DFT results

## NaCl-type BaTe, (110) slab, 14.7 Å thick
DFT-PBE results
surface energy γ: 0.56 J m⁻²

## CoNi₂Al₃ [P2₁/m], (010) slab, 4.0 Å thick
PET-OMat-S (machine-learned potential) results
surface energy γ: 1.73 J m⁻²

## Ag₂LiCl₂Br [P3m1], (112̄0) slab, 3.8 Å thick
LAK results
remark: doubtful: it includes the strain energy of another functional's geometry
surface energy γ: 0.23 J m⁻²

## KO₃Br [R3m], (112̄0) slab, 6.0 Å thick
DFT-PBE results
surface energy γ: 0.12 J m⁻²